Simulation summary

DFT-r2SCAN predicts that a Ga atom (bonded to 5 O; 3.21 Å from the defect) at an O vacancy holding two H (charge 0; as two H on metals; the missing O was bonded to 1 In and 2 Ga; nearest metals Ga at 1.8 Å, In at 2.2 Å, Ga at 2.4 Å, Ga at 3.4 Å and Ga at 3.8 Å) in amorphous In-Ga-Zn oxide (In:Ga:Zn = 2:3:1) (remark: such values missed their lab check; a learned potential made the glass) has a ⁷¹Ga quadrupolar coupling constant C_Q of 18.1 MHz and an electric field gradient asymmetry parameter of 0.27.

HSE06 on r2SCAN geometries predicts that a Ga atom (bonded to 4 O; 3.68 Å from the defect) at an O vacancy holding one H (charge -1; as H on metal; the missing O was bonded to 2 Ga and 1 Zn; nearest metals Ga at 1.2 Å, Ga at 1.7 Å, Zn at 2.7 Å, Ga at 3.5 Å and Zn at 3.6 Å) in amorphous gallium zinc oxide with an atomic Ga:Zn ratio of 1:1 (remark: such values missed their lab check; a learned potential made the glass; metals trap two of the electrons) has a ⁷¹Ga quadrupolar coupling constant C_Q of 11.4 MHz.

DFT-r2SCAN gives a Ga atom (bonded to 4 O at 1.81 to 1.94 Å) in a-In–Ga–Zn–O with cation ratio In:Ga:Zn = 3:1:1 (defect-free, melt-quenched sample 7) (remark: such values missed their lab check; a learned potential made the glass) a ⁷¹Ga quadrupolar coupling constant C_Q of 26.8 MHz and an electric field gradient asymmetry parameter of 0.85.

LAK on r2SCAN geometries predicts that a Ga atom (bonded to 4 O; 3.69 Å from the defect) at interstitial H (charge +1; as a hydroxyl; nearest metals Ga at 2.3 Å, Ga at 2.3 Å, Ga at 2.5 Å, Ga at 3.3 Å and Ga at 3.3 Å) in amorphous gallium zinc oxide with an atomic Ga:Zn ratio of 5:1 (remark: such values missed their lab check; a learned potential made the glass) has a ⁷¹Ga quadrupolar coupling constant C_Q of 15.2 MHz.

HSE06 on r2SCAN geometries predicts that a Ga atom (bonded to 5 O at 1.87 to 2.04 Å) in amorphous indium gallium oxide with an atomic In:Ga ratio of 2:1 (defect-free, melt-quenched sample 6) (remark: such values missed their lab check; a learned potential made the glass) has a ⁷¹Ga quadrupolar coupling constant C_Q of 9.7 MHz.

DFT-r2SCAN gives a Ga atom (bonded to 4 O at 1.81 to 1.95 Å) in amorphous indium gallium oxide with an atomic In:Ga ratio of 1:2 (defect-free, melt-quenched sample 6) (remark: such values missed their lab check; a learned potential made the glass) a ⁷¹Ga quadrupolar coupling constant C_Q of -22.8 MHz and an electric field gradient asymmetry parameter of 0.48.

HSE06 on r2SCAN geometries gives a Ga atom (bonded to 4 O at 1.82 to 1.97 Å) in a-In–Ga–Zn–O with cation ratio In:Ga:Zn = 1:4:1 (defect-free, melt-quenched sample 6) (remark: such values missed their lab check; a learned potential made the glass) a ⁷¹Ga quadrupolar coupling constant C_Q of 25.7 MHz.

HSE06 on r2SCAN geometries predicts that a Ga atom (neighbours O at 1.84, 1.86 and 1.86 Å; H at 1.66 Å; nearest metal Zn at 2.73 Å; 1.66 Å from the defect) at an O vacancy holding one H (charge +1; as H on metal; the missing O was bonded to 3 Ga; nearest metals Ga at 1.8 Å, Ga at 1.9 Å, Ga at 2.9 Å, Ga at 3.5 Å and Zn at 3.5 Å) in amorphous Ga-Zn oxide (Ga:Zn = 2:1) (remark: such values missed their lab check; a learned potential made the glass) has a ⁷¹Ga quadrupolar coupling constant C_Q of -10.2 MHz and an electric field gradient asymmetry parameter of 0.58.

HSE06 on r2SCAN geometries predicts that a Ga atom (bonded to 4 O; 3.68 Å from the defect) at interstitial H (charge -1; as a hydroxyl; nearest metals Ga at 2.7 Å, Ga at 2.7 Å, In at 2.8 Å, In at 2.8 Å and Ga at 3.2 Å) in amorphous indium gallium oxide with an atomic In:Ga ratio of 3:1 (remark: such values missed their lab check; a learned potential made the glass; metals trap two of the electrons, and in HSE06 such forms are almost never as stable as charge +1; includes a lasting rearrangement of the glass) has a ⁷¹Ga quadrupolar coupling constant C_Q of 24.8 MHz.

HSE06 on r2SCAN geometries predicts that a Ga atom (bonded to 4 O; 3.50 Å from the defect) at interstitial H (charge -1; as H on metal; nearest metals Ga at 1.6 Å, Ga at 2.7 Å, Ga at 2.9 Å, Zn at 3.2 Å and Zn at 3.4 Å) in a-In–Ga–Zn–O with cation ratio In:Ga:Zn = 1:2:1 (remark: such values missed their lab check; a learned potential made the glass; usually not the lowest form at this charge) has a ⁷¹Ga quadrupolar coupling constant C_Q of 15.5 MHz.

LAK on r2SCAN geometries predicts that a Ga atom (bonded to 4 O; 3.32 Å from the defect) at an O vacancy (charge +2; the missing O was bonded to 3 Ga; nearest metals Ga at 1.7 Å, Ga at 2.0 Å, Ga at 2.8 Å, Ga at 3.3 Å and Ga at 3.3 Å) in amorphous Ga2O3 (remark: such values missed their lab check; a learned potential made the glass; includes a lasting rearrangement of the glass) has a ⁷¹Ga quadrupolar coupling constant C_Q of 11.5 MHz.

HSE06 on r2SCAN geometries gives a Ga atom (bonded to 4 O at 1.81 to 1.89 Å) (the higher in coupling of 2 such) in a-In–Ga–Zn–O with cation ratio In:Ga:Zn = 1:1:4 (defect-free, melt-quenched sample 5) (remark: such values missed their lab check; a learned potential made the glass) a ⁷¹Ga quadrupolar coupling constant C_Q of 12.3 MHz.

HSE06 on r2SCAN geometries predicts that a Ga atom (with a share of the trapped electrons; neighbours O at 1.89, 1.93 and 1.93 Å; nearest metal Zn at 2.51 Å; 1.71 Å from the defect) at an O vacancy (charge 0; the missing O was bonded to 1 Ga and 3 Zn; nearest metals Zn at 1.6 Å, Ga at 1.7 Å, Zn at 2.3 Å, Zn at 2.5 Å and In at 3.2 Å) in amorphous In-Ga-Zn oxide (In:Ga:Zn = 3:2:1) (remark: such values missed their lab check; a learned potential made the glass) has a ⁷¹Ga quadrupolar coupling constant C_Q of -16.4 MHz and an electric field gradient asymmetry parameter of 0.43.

LAK on r2SCAN geometries predicts that a Ga atom (with a share of the trapped electrons; neighbours O at 1.84, 1.90 and 1.91 Å; nearest metal Ga at 2.47 Å; 1.73 Å from the defect) at an O vacancy (charge 0; the missing O was bonded to 3 Ga; nearest metals Ga at 1.4 Å, Ga at 1.7 Å, Ga at 2.1 Å, Ga at 3.1 Å and Ga at 3.6 Å) in amorphous indium gallium oxide with an atomic In:Ga ratio of 1:5 (remark: such values missed their lab check; a learned potential made the glass; the sign means little, as η is near 1) has a ⁷¹Ga quadrupolar coupling constant C_Q of 21.6 MHz and an electric field gradient asymmetry parameter of 0.98.

HSE06 on r2SCAN geometries predicts that a Ga atom (bonded to 4 O at 1.79 to 1.93 Å) in amorphous In-Ga-Zn oxide (In:Ga:Zn = 4:1:1) (defect-free, quenched sample 5) (remark: such values missed their lab check; a learned potential made the glass) has a ⁷¹Ga quadrupolar coupling constant C_Q of 26.9 MHz.

LAK on r2SCAN geometries gives a Ga atom (bonded to 5 O; to 4 O without the defect; 3.76 Å from the defect) at an O vacancy with one H 2.9 Å away (charge -1; as H on metal; the missing O was bonded to 2 In, 1 Ga and 1 Zn; the metals nearest to the vacant site are Ga at 1.6 Å, In at 1.9 Å, Zn at 2.3 Å, In at 2.3 Å and Zn at 3.0 Å) in a-In–Ga–Zn–O with cation ratio In:Ga:Zn = 2:1:1 (remark: such values missed their lab check; a learned potential made the glass; it may ionize in a larger cell; metals trap two of the electrons, and in HSE06 such forms are almost never as stable as charge +1) a ⁷¹Ga quadrupolar coupling constant C_Q of 12.2 MHz.